{"formula": "Mg3B4", "sg": "Immm", "xc": "DFT (r2SCAN)", "B0 [GPa]": 112}
{"formula": "Bi₃Pt₂Rh₂Zr₃Li₂KTe₂", "sg": "P4̄m2, tetragonal", "xc": "r²SCAN+rVV10", "magnetization M [Bohr magnetons per atom]": 0.0}
{"formula": "Ta₁₂Y₄O₃₅Se", "sg": "Cm, monoclinic", "xc": "r²SCANh", "theoretical band gap Eg [eV]": 2.5}
{"formula": "Pt₃W (001) surface", "sg": "Cm, monoclinic", "xc": "DFT (r2SCAN)", "surface energy σ [J m⁻²]": 2.3}